Simulation summary

With HSE12, we obtain for orthorhombic HfCrP (space group Pnma) a D(E) averaged from about 0.4 eV below to about 0.4 eV above EF of 0.220 states/eV per atom, a spin polarization P close to the Fermi level of -52.77 % and a largest local spin magnetic moment μ_spin of 3.063 μB. Calculations on the (001) surface of CaIrP (space group P213) (12.3 Å film) with vdW-DF3-opt2 (remark: doubtful: it includes the strain energy of another functional's geometry) yield an E_surf of 1.55 J/m². Calculations on orthorhombic FeAs2O (space group Pmc2_1) with r²SCAN+rVV10 yield a largest local spin magnetic moment μ_spin of 3.182 μB. Calculations on a tetragonal CoNi2Al2(001) slab (space group I4/mmm) (14.4-Å-thick slab) with HISS yield a calculated bandgap of 0.00 eV.